Calculated properties

With DFT-PBEsol, we obtain for Zr3Cu4Ga2 (space group P-62m) a lowest optical phonon at the zone centre (negative if imaginary) of 96.79 cm⁻¹, a resistivity from phonons at 300 K (in the basal plane) of 74.11 μΩ cm, a resistivity from phonons at 300 K (along c) of 37.94 μΩ cm, an electron-phonon coupling constant λ of 0.396 and an electrons' mean free path at 300 K of 4.611 nm.